DFT results

otherwise H-passivated 4H-SiC(0001) surface with bilayer-high steps, reaction SiH3Cl(g) → SiH3* + Cl* (dissociative adsorption; SiH3 goes to the C atom and Cl to the Si atom) at an atom of a step's edge and a top atom bonded to it (bare C and bare Si), 2.62 nm² cell
functional: rev-vdW-DF2//r2SCAN+rVV10
remark: not checked against measurements
adsorption energy before reaction (negative if bound): -0.68 eV
reaction energy (from the separated reactants to the product): -2.64 eV

NiAl (space group No. 221), Cu diffusion by exchange with a vacancy, on Ni's site, paired with a vacancy of Ni
functional: r²SCAN
Bader charge of Cu (in the lowest state): -1.43 e
magnetic moment of Cu (in the lowest state): 0.0 μB
relaxation volume (in the lowest state): -0.9 Å³
shortest Cu-Al distance (in the lowest state): 2.50 Å
shortest Cu-Ni distance (in the lowest state): 2.85 Å

the reaction Si2Cl6* → SiCl2SiCl3* + Cl* on Si-terminated IrSi(011) (axes b < a < c)
functional: harmonic transition-state theory on optB88-vdW//rev-vdW-DF2
remark: the same calculation in rev-vdW-DF2 missed its lab check on barriers
log10 of the forward rate constant in s⁻¹ (200 °C): 4.8
log10 of the forward rate constant in s⁻¹ (300 °C): 6.1
log10 of the forward rate constant in s⁻¹ (400 °C): 7.0
log10 of the backward rate constant in s⁻¹ (300 °C, per site at unit coverages): -7.9
log10 of the reaction probability per collision from the gas (300 °C): -4.9

MoCp2 adsorbed on Mo(110)
functional: r2SCAN+rVV10//rev-vdW-DF2
remark: the same calculation in rev-vdW-DF2 missed its lab check
formation energy (against Mo(s), CH4(g) and H2(g)): 9.38 eV

gas-phase dissociative electron attachment e⁻ + InMe2(SiH3) → InMe(SiH3) + CH3⁻
functional: r2SCAN-D4//ωB97X-D3(BJ)
remark: not checked against measurements
thermochemical threshold energy at 0 K: 2.52 eV

PH₃ adsorbate on non-crystalline Al₂O₃ with an areal density of 7.2 OH groups per nm², coverage 0.90 per nm², intact
functional: rev-vdW-DF2//r2SCAN+rVV10
remark: not checked against measurements; one small patch, and a learned potential made the glass; the surface is metastable, as it has a lower form
adsorption energy (negative if bound): -0.46 eV

amorphous InGaZnO₄ cooled from the melt at 270 K/ps, In atom (with a share of the trapped electrons; neighbours O at 2.12, 2.15, 2.26 and 2.54 Å; nearest metal Zn at 2.72 Å; 1.92 Å from the defect) at an O vacancy (charge 0; the missing O was bonded to 2 In and 1 Zn; nearest metals Zn at 1.7 Å, In at 1.9 Å, In at 2.4 Å, Zn at 2.9 Å and Zn at 3.1 Å)
functional: LAK ΔSCF on r2SCAN geometries
remark: not checked against measurements; a learned potential made the glass
core-level In 3d binding-energy shift (relative to its element's mean in the defect-free film): -0.45 eV

an isolated pair of neutral Na and Se atoms, lowest electronic state found, relative to the separate atoms
functional: scalar-relativistic r2SCAN
remark: not checked against measurements
interaction energy (0.2 Å apart): 7180.5 eV
interaction energy (0.25 Å apart): 4543.8 eV
interaction energy (0.3 Å apart): 2978.9 eV
interaction energy (0.35 Å apart): 2021.8 eV
interaction energy (0.4 Å apart): 1416.7 eV
interaction energy (0.45 Å apart): 1024.5 eV